Computed values

We ran DFT-r2SCAN on orthorhombic Ba2HfOS3 (No. 63) and found that its formation enthalpy is -2.61 eV/atom.
We ran DFT-r2SCAN on hexagonal VS (No. 194) and found that its density ρ is 4.40 g/cm^3, its E_compound − E_competing phases is -95 meV per atom and its atomization energy per atom is 5.13 eV/atom. Experimentally, it has a density of 4.89 g/cm³ (hexagonal, theoretical density).
We ran DFT-r2SCAN on a (100)-oriented surface of cubic Ni2AlO4 (No. 227) and found that its work function is 5.59 eV.
When monoclinic BiScIrO6 (No. 14) is calculated with r²SCAN+rVV10, the largest atomic magnetic moment is 0.89 μ_B, the saturation magnetisation μ_0M_s is 0.00 T and the energy gain of the FM state over the most stable alternative spin configuration is -156 meV per magnetic atom.
When orthorhombic Co2B (No. 62) is calculated with r²SCAN with spin-orbit coupling in second variation, the orbital contribution μ_L to the moment of the most magnetic atom in r²SCAN is 0.057 μ_B.
We ran DFT-r2SCAN on monoclinic Cr7Ge (No. 12) and found that its largest atomic magnetic moment is 2.76 μ_B.
When monoclinic Cu6Sn (No. 12) is calculated with DFT-r2SCAN, the formation enthalpy is 0.02 eV/atom.
When monoclinic V3O4 (No. 13) is calculated with r²SCAN+U, the net magnetization is 0.00 μB/atom.